Computed values

At the harmonic transition-state theory on optB88-vdW//rev-vdW-DF2 level, the elementary step CHOH* + * → COH* + H* on Ru(10-15) (remark: the same calculation in rev-vdW-DF2 missed its lab check on barriers) shows a log10 of the forward rate constant in s⁻¹ at 200 °C of 9.6, a log10 of the forward rate constant in s⁻¹ at 300 °C of 10.3, a log10 of the forward rate constant in s⁻¹ at 400 °C of 10.7 and a log₁₀(k_−1/s⁻¹), reverse step, per site with θ = 1 for each reacting adsorbate, T = 300 °C of 5.2.
At the harmonic transition-state theory on RPBE//rev-vdW-DF2 level, breakdown of Mo(C$_{2}$H$_{4}$)Br$_{3}$ already adsorbed on molybdenum (110) into MoBr$_{3}$* and C$_{2}$H$_{4}$* (remark: a lower path, on which other bonds change too, may exist; a reactant or product has no intact minimum; further bonds break past the saddle) shows a log10 of the forward rate constant in s⁻¹ at 200 °C of 3.0, a log10 of the forward rate constant in s⁻¹ at 300 °C of 4.6 and a log10 of the forward rate constant in s⁻¹ at 400 °C of 5.8.
At the harmonic transition-state theory on r²SCAN+rVV10//rev-vdW-DF2 level, the dissociation of an adsorbed C6 chain into CCCC* and C2* on the Rh(211) surface (chain-C6: a chain of bare carbon atoms) (remark: the same calculation in rev-vdW-DF2 missed its lab check on barriers; the slab's lower magnetic state isn't used) shows a log10 of the forward rate constant in s⁻¹ at 200 °C of 3.6, a log10 of the forward rate constant in s⁻¹ at 300 °C of 5.4, a log10 of the forward rate constant in s⁻¹ at 400 °C of 6.6 and a log₁₀(k_−1/s⁻¹), reverse step, per site with θ = 1 for each reacting adsorbate, T = 300 °C of -2.6.